Simulation summary

crystal & space group & experiment & functional & result \\
\hline
PaTe2At2 & C2/m & - & r2SCAN+rVV10 & maximum spin moment within an atomic sphere 0.96 μB \\
YBiFe6(BO3)8 & P2 & - & r2SCAN+U & n(Y 4d) per atom summed over filled states 1.0; centre of gravity of the occupied Y 4d states with respect to the top of the valence band -3.53 eV; n(Bi 6s) per atom summed over filled states 1.9; centre of gravity of the occupied Bi 6s states with respect to the top of the valence band -8.44 eV; n(Bi 6p) per atom summed over filled states 1.2; centre of gravity of the occupied Bi 6p states with respect to the top of the valence band -4.19 eV \\
YHfNi2As2 & P6_3/mmc & - & r²SCAN & Vzz(Y) 0.62 ×10²¹ V/m²; EFG asymmetry parameter η at the Y site 0.00; Vzz(Hf) 11.4 ×10²¹ V/m²; EFG asymmetry parameter η at the Hf site 0.00; abs(CQ) for Hf 925 MHz; highest Hf NQR frequency 198 MHz \\
Ca2Ag4InAl3 & P-4m2 & - & r²SCAN & spectral position of the reflectivity minimum 400 nm; reflectance at the dip minimum 41 % \\
ScNiPt2 & P4/mmm & - & r²SCAN & magnetization 0.12 T; spin polarization ratio at the Fermi level -65 % \\
BaFe4Sb2O12 & I4/m & - & HSE & calculated minimum direct band gap 3.57 eV; calculated Eg (with SOC) 3.57 eV \\
CdNpVO6 & C2/c & - & r2SCAN shifted to the HSE06 gap & principal refractive index at 589 nm (axis inclined 30° to c) 1.90; index of refraction along b at a wavelength of 589 nm 2.11; refractive index at 589 nm in a direction 36° from the a axis 2.21 \\
Hf3ZrC2Se2 & P3m1 & - & r²SCAN & Vzz(Zr) 1.79 ×10²¹ V/m²; EFG asymmetry parameter η at the Zr site 0.00; abs(CQ) for Zr 7.64 MHz; highest Zr NQR frequency 2.29 MHz \\
CaRhIrO6 & P-31c & - & r²SCAN & average net Bader charge per Ca atom 1.67 e; average net Bader charge per Rh atom 1.71 e; average net Bader charge per Ir atom 2.19 e; average net Bader charge per O atom -0.93 e \\
Ti3Ru2Rh & P4/mmm & - & r²SCAN & ħω_p (intraband, unscreened) 4.21 eV; minimum principal-axis bare plasma energy ħω_p,min 3.57 eV; lowest-energy plasmon 10.83 eV; solar absorptance αs (opaque) 44 %; light transmittance τv of a 10 nm layer 15 %; hyperbolic bandwidth 0.00 eV \\
C14H15N3OS & P21 & - & r2SCAN+rVV10 & formation energy per atom -0.07 eV per atom \\
Ag2HgSnSe2S2 & Fmm2 & - & HSE06 with spin–orbit coupling & hole effective mass along the heaviest direction 5.0 m_0; density of states effective mass of holes 0.75 m_0; NV (300 K) 1.6e+19 per cm³ \\
Na6Mn2V4O15 & P2/c & - & r2SCAN+U & spin splitting between the valence band edges 1.52 eV; spin splitting between the conduction band edges 0.07 eV \\
Sr2La4P3O2 & I4/mmm & - & r2SCAN+rVV10 & Vzz(Sr) -11.0 ×10²¹ V/m²; EFG asymmetry parameter η at the Sr site 0.00; abs(CQ) for Sr 81.2 MHz; highest Sr NQR frequency 13.5 MHz; Vzz(La) -13.1 ×10²¹ V/m²; EFG asymmetry parameter η at the La site 0.37 \\
TiIrSn & F-43m & - & r²SCAN & ħω_p (intraband, unscreened) 3.06 eV; lowest-energy plasmon 7.18 eV; solar absorptance αs (opaque) 52 %; light transmittance τv of a 10 nm layer 15 %; average interband dielectric loss factor ε″ over the 800–2500 nm band 9.6 \\
TmOsB4 & Pbam & - & r²SCAN & spectral position of the reflectivity minimum 690 nm; reflectance at the dip minimum 37 % \\
K2IrH2F8 & P21/c & - & r²SCAN & NV (300 K) 9.8e+20 per cm³; separation of the two highest valence bands in the VBM spin channel 0.00 eV; energy offset to the valence-band maximum of the other spin channel 0.26 eV \\
PbSnS3 & Pnma & band gap = 1.05 eV (orthorhombic) & HSE & calculated VBM–CBM gap 1.60 eV \\
PtSbTe & Pmn2_1 & - & r2SCAN+rVV10 & rigidity modulus 30.9 GPa; Young's modulus of elasticity 84.3 GPa; Poisson ratio (ν) 0.37; D_calc 9.94 g/cm³; bulk modulus under hydrostatic loading 105 GPa; Ranganathan–Ostoja-Starzewski anisotropy index 0.59 \\
low-temperature libethenite (Cu2(PO4)(OH)) & - & - & HSE & largest unsigned sphere-projected magnetic moment among copper sites 0.79 μB \\
In2Cr3O8 & C2/m & - & r2SCAN+U & electronic density of states at the Fermi level N(EF) 0.32 per eV per atom \\
Ca6Si2NF & Fm-3m & - & r²SCAN & electron DOS mass mde 0.34 m_0; Nc at 300 K 5e+18 per cm³; energy difference between the first and second conduction bands 0.00 eV; mh* 0.14 m_0; density of states effective mass of holes 0.50 m_0; NV (300 K) 9e+18 per cm³ \\
ScFe5Al7 & Imm2 & - & r²SCAN & average net Bader charge per Sc atom 1.52 e; average net Bader charge per Fe atom -1.60 e; average net Bader charge per Al atom 0.93 e \\
monoclinic GeAs & - & - & r2SCAN+rVV10 & centre of gravity of the occupied As 4p states with respect to the top of the valence band -3.37 eV \\